r2SCAN gives RuIrGeSi (P4mm, #99) a density of states within about 0.2 eV of the Fermi energy of 0.420 states/eV per atom, an average electron speed at the Fermi level of 5.486 10⁵ m/s, an unscreened plasma energy averaged over polarisation directions of 5.922 eV, an ab-plane unscreened plasma frequency of 6.124 eV, a Drude plasma energy ħω_p along the c axis of 5.495 eV and a direction-averaged ρλ of 10.34 10⁻¹⁶ Ω m².

r2SCAN gives TaW2N3 (P-6m2, #187) a density of states within about 0.2 eV of the Fermi energy of 0.402 states/eV per atom.

PBE gives L12 Pt3Sn (Pm-3m) (+2% biaxial strain in the (001) plane, other dimensions held) a density of states within about 0.2 eV of the Fermi energy of 0.298 states/eV per atom and an average electron speed at the Fermi level of 3.026 10⁵ m/s.

LDA predicts that theta-TaN (P-6m2, #187) has a density of states within about 0.2 eV of the Fermi energy of 0.038 states/eV per atom.